Computed values

r2SCAN+rVV10 run on AlInAs2(112) [P-4m2] [zincblende (110)]/CuAlTe2(110) [I-42d] interface, coincidence cell 2 finished: interfacial separation energy per unit area = 1.28 J m-2, smallest atom-to-atom distance between the two slabs = 2.35 angstrom, dipole at the interface = -0.05 eV
r2SCAN+rVV10 run on AlInN2(010) [Pmc21] [wurtzite (10-10)]/Sr2Si(100) [Pnma] interface finished: work of separation (WoS) = 1.99 J m-2, shortest nearest-neighbour distance across the interface = 2.44 angstrom, interfacial dipole energy = 2.07 eV
r2SCAN+rVV10 run on Nb(110) on Mo2C(111) (ζ-Fe2N structure) (remark: this method failed its lab check) finished: interfacial cleavage energy = 4.33 J m-2, work of adhesion Wad (at most 2γ_metal) = 4.33 J m-2, wetting angle = 41 °
r2SCAN+rVV10 run on Ca2Ge(100) [Pnma]/RuSi(100) [P213] interface finished: work of separation (WoS) = 2.13 J m-2, shortest nearest-neighbour distance across the interface = 2.58 angstrom